Computed values

| Formula | Symmetry | Functional | Remark | Result |
|---|---|---|---|---|
| PtAl | P2$_{1}$3 | RPBE on rescaled r2SCAN geometries | not checked against measurements | bulk ballistic conductance per area at 300 K (along [010]) 0.232 ×10¹⁵ S/m² |
| RuSi | Pm-3m | r²SCAN | not checked against measurements | bulk ballistic conductance per area at 300 K (along [100]) 0.433 ×10¹⁵ S/m² |